{"compound": "reaction 2 MoOCl4(g) + 3/2 Si2H6(g) → Mo(s) + MoO2Cl2(g) + 3 SiCl2(g) + 9/2 H2(g)", "method": "ωB97M(2) with measured sublimation enthalpies", "remark": "the same calculation in ωB97M-V missed its lab check", "298 K reaction enthalpy [eV]": -1.01}
{"compound": "bilayer-stepped 4H-SiC(0001) surface covered with adsorbed hydrogen", "system": "band of the bend of SiH bonded to three C (2 modes per cell) at the reacting site before the step H* + H* → H2(g) (at an atom of a step's edge and the lower terrace's nearest (C-H and Si-H); with very narrow terraces), 2.6 nm² supercell", "method": "DFT-PBEsol", "remark": "not checked against measurements; less sure, as it couples to atoms that were held; rough, from few k-points", "infrared intensity per cell, sum of the two in-plane polarizations [km/mol]": 750}
{"compound": "the gas-phase dissociation WHCl → WH + Cl", "method": "PBE0-D3(BJ)//ωB97X-D3(BJ)", "remark": "not checked against measurements", "ΔE_diss(0 K) [eV]": 4.32}
{"compound": "a shorted capacitor of tetragonal (P4mm) BaTiO3 (001) between O-ended RuO2(110) electrodes", "system": "11 cation planes thick, ending in TiO2, rutile RuO2 strained to fit the film, abrupt single-domain model", "method": "r²SCAN+rVV10", "remark": "not checked against measurements; sensitive to spin", "out-of-plane electric field in the film (negative when opposite to the polarization) [MV/cm]": 0.0}